{"compound": "Ru2MgBaO8", "space_group": "I-4", "method": "AM05", "DOS within ~0.4 eV of EF [states/eV per atom]": 0.542, "spin polarisation near the Fermi level [%]": 5.38, "maximum site-projected spin moment [Bohr magnetons]": 0.875}
{"compound": "FeLaO3", "space_group": "R-3c", "system": "(11-20) facet, 8.2 Å thin film", "method": "r2SCAN", "electron work function [eV]": 4.2}